When the neutral point defect Al_Ge (site 5 of 5) in Zr4AlGe7 (zirconium aluminum germanide) in C2 (48-atom host supercell, chemical potentials taken from the elemental phases) is calculated with LDA (remark: doubtful: it includes the strain energy of another functional's geometry), the formation enthalpy is 0.25 eV.
When a neutral Sb vacancy (next to 10 Hf) in Hf10PtSb5 in C2 (32-atom cell, from the pure elements) is calculated with SCAN+rVV10 (remark: doubtful: it includes the strain energy of another functional's geometry), the formation enthalpy is 4.30 eV.
We ran r²SCAN on the neutral point defect V_Pb (site 4 of 4) in Pb7HgTe8 (lead mercury telluride) in Pmmm (32-atom host supercell, chemical potentials taken from the elemental phases) and found that its formation enthalpy is 2.18 eV.
When the neutral point defect V_Pt (site 1 of 3) in Sr2Pt4Zn3Ga intermetallic in P-4m2 (30-atom host supercell, chemical potentials taken from the elemental phases) is calculated with vdW-DF-cx (remark: doubtful: it includes the strain energy of another functional's geometry), the formation enthalpy is 1.63 eV.
We ran PBEsol on a neutral Si-on-Au antisite in V6AuSi in Pm-3 (32-atom cell, from the pure elements) and found that its formation enthalpy is -2.11 eV.
We ran HSE06 on the neutral point defect Hf_Ga in Hf6RuGa2 intermetallic in P-62m (27-atom host supercell, chemical potentials taken from the elemental phases) (remark: doubtful: it includes the strain energy of another functional's geometry) and found that its formation enthalpy is 1.74 eV.
When the neutral point defect V_Zr in Hf3Zr3NiBi2 intermetallic in P31m (27-atom host supercell, chemical potentials taken from the elemental phases) is calculated with HSE06 (remark: doubtful: it includes the strain energy of another functional's geometry), the formation enthalpy is 2.66 eV.
When a neutral S vacancy in La3Se2S in P-3m1 (24-atom cell, from the pure elements) is calculated with PBEsol, the formation enthalpy is 4.93 eV.
When the neutral point defect V_S in LiLuS2 (lithium lutetium sulfide) in R-3m (28-atom host supercell, chemical potentials taken from the elemental phases) is calculated with MACE-MPA-0 (machine-learned potential), the formation enthalpy is 4.26 eV.
We ran r²SCAN on the neutral point defect H_i in zinc metastannate in R32 (40-atom host supercell, chemical potentials taken from the elemental phases) and found that its formation enthalpy is 1.33 eV.
When a neutral Fe-on-Pt antisite (next to 5 Ni and 8 Pt) in FePtNi in P4mm (24-atom cell, from the pure elements) is calculated with PBEsol, the formation enthalpy is -0.22 eV.
When the neutral point defect V_In (next to 2 As and 2 P) in In5P2As2Sb in Cm (30-atom host supercell, chemical potentials taken from the elemental phases) is calculated with MACE-MPA-0 (machine-learned potential), the formation enthalpy is 2.28 eV.
We ran PET-MAD-S 1.6 (machine-learned potential) on the neutral point defect V_In (next to 9 In and 3 Mg) in Mg2In3 intermetallic in R-3m (In-rich limit, 35-atom supercell) (remark: doubtful: it relaxed to a cell whose proportions differ from the given one's by over 8%) and found that its formation enthalpy is 0.50 eV.
We ran rev-vdW-DF2 on the neutral point defect V_Pt (site 3 of 3) in La2YPt4Ga3 intermetallic in C222 (30-atom host supercell, chemical potentials taken from the elemental phases) (remark: doubtful: it includes the strain energy of another functional's geometry) and found that its formation enthalpy is 2.32 eV.
We ran r²SCAN on a neutral N interstitial in PdAl5 in I4/mcm (48-atom cell, Al-rich) and found that its formation enthalpy is -1.76 eV.
When the neutral point defect Ti_Mo (site 2 of 3) in TiMo7 intermetallic in R-3m (Ti-rich limit, 32-atom supercell) is calculated with LDA (remark: doubtful: it includes the strain energy of another functional's geometry), the formation enthalpy is -0.50 eV.